Computed values

Within GGA-PBEsol, rhombohedral CuSbC2O6 (No. 148) (at 4.5 GPa) (remark: doubtful) is found to have an electron effective mass of 1.71 m_0. WVO4 (Cmmm) was studied in BLYP, where its average DOS within approximately ±0.2 eV of the Fermi level equals 0.442 states/eV per atom, its degree of spin polarisation around EF equals 55.93 % and its largest local spin magnetic moment μ_spin equals 1.631 μ_B. Within RPBE, rhombohedral VTiCN (No. 160) (+2% uniaxial strain along [1-100], other dimensions held) is found to have an average DOS within approximately ±0.2 eV of the Fermi level of 0.431 states/eV per atom and an average electron speed at the Fermi level of 4.248 10⁵ m/s. Within GGA-PBEsol, VPtNi (Imm2) is found to have an E_form of -0.46 eV per atom.